C on O's site with added H near the interface of amorphous SiO2 on amorphous InGaZnO4 (model 2), 6.6 Å into the amorphous InGaZnO4 from interface 1
functional: r²SCAN
remark: one site in one model; includes a wider rearrangement of the stack; an unsure charge correction; the passivant doesn't stay bonded at the defect; its depth differs with its charge; not checked against measurements
binding energy (positive if bound) relative to interstitial H 5.0 Å into the amorphous InGaZnO4, Fermi level at the VBM of amorphous InGaZnO4: 0.47 eV
H dissociation energy to interstitial H 5.0 Å into a-InGaZnO4, E_F at the CBM of a-InGaZnO4: 0.47 eV